Task: estimate the PBE+U result for BaNi2P2O8 (R-3).
Answer: net magnetic moment 0.00 μB/atom

Task: estimate the HSE result for TaFe2Al (Fm-3m, No. 225) (with the lattice vectors of CrFe2Al).
Answer: net magnetic moment 0.00 μB/atom

Task: estimate the GGA-PBE result for BiSmCuO4 (I4mm, No. 107) (+1.6% strain applied along the [100] axis).
Answer: net magnetic moment 0.69 μB/atom

Task: estimate the GGA-PBEsol result for cubic double perovskite Ba2CaOsO6 (ε_biax = +1.5% in the (111) plane).
Answer: net magnetic moment 0.18 μB/atom